First-principles data

intermetallic Ag2AuIn in #123, in the unit cell of Ni2AuIn; HSE06 hybrid DFT; computed VBM–CBM gap: 0.0 eV
cobalt germanide (Co5Ge3) in #65, (010) plane strained biaxially by +1.2%; GGA-PBEsol; total magnetic moment per atom: 0.1 Bohr magnetons per atom
NbRb2Br4I2 in #139; MS2; DOS within ~0.2 eV of EF: 1.033 states/eV per atom
silver indium tin antimonide (Ag4In2SnSb) in #6; GGA-PBEsol; formation energy per atom: 0.0 eV atom⁻¹